Simulation summary

| compound | symmetry | theory | result | experiment |
|---|---|---|---|---|
| Ge2SnN4 | R3m | PET-OMat-S (machine-learned potential) | second-order elastic constant C44 110.9 GPa; ν_VRH 0.230; estimated Vickers hardness (empirical correlation) 18.42 GPa; isotropic aggregate VP 7.233 km/s; isotropic aggregate VS 4.281 km/s; θD from elastic constants 627.2 K | - |
| ZnSiN2 | P3m1 | PET-OMAD-S (machine-learned potential) | second-order elastic constant C44 72.80 GPa | - |
| Hf4NbN5 | I4/mmm, tetragonal | PET-MAD-S 1.6 (machine-learned potential) | second-order elastic constant C44 55.39 GPa; ν_VRH 0.301; isotropic aggregate VP 5.424 km/s; isotropic aggregate VS 2.892 km/s; θD from elastic constants 426.2 K | - |
| ordered GaTe0.5Se0.5 | P-6m2, hexagonal | PET-OMat-S+D3(BJ) (machine-learned potential) | second-order elastic constant C44 9.50 GPa | - |
| PtPdSi4 | R-3m, rhombohedral | PET-OMat-S (machine-learned potential) | second-order elastic constant C44 19.99 GPa; ν_VRH 0.399; isotropic aggregate VP 4.924 km/s; isotropic aggregate VS 2.020 km/s; θD from elastic constants 272.9 K | - |
| Ge3Si3N8 | R3 | PET-MAD-S 1.6 (machine-learned potential) | second-order elastic constant C44 116.5 GPa; ν_VRH 0.269; estimated Vickers hardness (empirical correlation) 20.15 GPa; isotropic aggregate VP 9.428 km/s; isotropic aggregate VS 5.304 km/s; θD from elastic constants 806.0 K | - |
| InAg3O2 | R-3m, rhombohedral | SevenNet-0 (machine-learned potential) | second-order elastic constant C44 3.05 GPa | - |
| Zr5CN4 | I4/m, tetragonal | PET-OMat-S (machine-learned potential) | second-order elastic constant C44 120.2 GPa; ν_VRH 0.248; isotropic aggregate VP 7.734 km/s; isotropic aggregate VS 4.478 km/s; θD from elastic constants 640.6 K | - |
| wurtzite AlP | P63mc | GFN1-xTB (tight binding) | second-order elastic constant C44 30.81 GPa; ν_VRH 0.272; estimated Vickers hardness (empirical correlation) 5.593 GPa; isotropic aggregate VP 7.264 km/s; isotropic aggregate VS 4.069 km/s; θD from elastic constants 484.8 K | AlP (F-43m): Debye temperature = 687 K (300 K); AlP (zincblende, F-43m): Vickers hardness = 9.4 GPa |
| Ga3PNSb | P3m1, trigonal | PET-OMAD-S (machine-learned potential) | second-order elastic constant C44 28.08 GPa; ν_VRH 0.352; isotropic aggregate VP 4.518 km/s; isotropic aggregate VS 2.161 km/s; θD from elastic constants 269.2 K | - |
| In2GaAs3 | P3m1, trigonal | DFT-r2SCAN | second-order elastic constant C44 29.06 GPa; ν_VRH 0.273; estimated Vickers hardness (empirical correlation) 4.933 GPa; isotropic aggregate VP 4.378 km/s; isotropic aggregate VS 2.448 km/s; θD from elastic constants 271.8 K | - |
| Ga3NAs2 | I-4m2 | DFT-r2SCAN | second-order elastic constant C44 61.68 GPa; ν_VRH 0.263; estimated Vickers hardness (empirical correlation) 7.962 GPa; isotropic aggregate VP 5.403 km/s; isotropic aggregate VS 3.066 km/s; θD from elastic constants 384.4 K | - |
| LiPtIn2 | Fm-3m, cubic | vdW-DF-cx | second-order elastic constant C44 55.89 GPa; ν_VRH 0.347; isotropic aggregate VP 3.553 km/s; isotropic aggregate VS 1.718 km/s; θD from elastic constants 219.8 K | - |
| Cs2LiFeF6 | P-3m1, trigonal | SevenNet-0 (machine-learned potential) | second-order elastic constant C44 2.41 GPa | - |
| TaTiIr2 | P4/mmm, tetragonal | MACE-MPA-0 (machine-learned potential) | second-order elastic constant C44 87.28 GPa; ν_VRH 0.344; isotropic aggregate VP 4.874 km/s; isotropic aggregate VS 2.378 km/s; θD from elastic constants 319.4 K | - |
| TiWC | P3m1, trigonal | SevenNet-0 (machine-learned potential) | second-order elastic constant C44 74.84 GPa; ν_VRH 0.316; isotropic aggregate VP 5.798 km/s; isotropic aggregate VS 3.008 km/s; θD from elastic constants 426.6 K | - |